First-principles data

We ran r2SCAN on the Cl interstitial in paratellurite (tellurium dioxide) (remark: this charge state isn't settled) and found that its Bader charge of the Cl atom (defect charge +3) is 0.19 e.